Simulation summary

Y8Bi2Te3S3 [C2/m]
functional: WC
mean density of states in a window of roughly ±0.4 eV centred on EF: 0.418 states/eV per atom

Nb2Cr3Si [P6_3/mmc], point defect Ta_Nb, 25% Ta doping
functional: optB86b-vdW
mean density of states in a window of roughly ±0.4 eV centred on EF: 0.611 states/eV per atom

Y2Co17 [R-3m], point defect Ir_Co (14-fold site), substituted fraction x = 1/34
functional: DFT (r2SCAN)
mean density of states in a window of roughly ±0.4 eV centred on EF: 0.907 states/eV per atom
spin polarisation near the Fermi level: -67.08 %
net spin magnetization integrated over the cell: 56.48 Bohr magnetons
largest single-site spin moment (m_max): 1.963 Bohr magnetons

SnSi6C2Ge5 [P1]
functional: r²SCAN+rVV10
mean density of states in a window of roughly ±0.4 eV centred on EF: 0.084 states/eV per atom

Sc4FeIn3 [P4/mmm]
functional: DFT (r2SCAN)
mean density of states in a window of roughly ±0.4 eV centred on EF: 0.634 states/eV per atom
largest single-site spin moment (m_max): 2.406 Bohr magnetons

SrPtIn4 [P21/m], neutral In interstitial, 24-atom cell
functional: DFT (PBEsol)
mean density of states in a window of roughly ±0.4 eV centred on EF: 0.317 states/eV per atom

Nb6CP2 [C2/m], vanadium dopant on a niobium site (14-fold site), substituted fraction x = 1/18
functional: r²SCAN+SOC
mean density of states in a window of roughly ±0.4 eV centred on EF: 0.453 states/eV per atom

Zr2WTi2C5 [R3m], point defect B_C (next to 3 Ti and 3 W), substituted fraction x = 1/20
functional: DFT (r2SCAN)
mean density of states in a window of roughly ±0.4 eV centred on EF: 0.221 states/eV per atom